Computed values

V2RuIrRh8 in C2/m, +3.6% shear strain between [100] and [010] by mBEEF -> computed band gap 0.00 eV
monoclinic F2NbO8VZr2 in Cm, monoclinic by DFT-HSE06 -> computed band gap 4.63 eV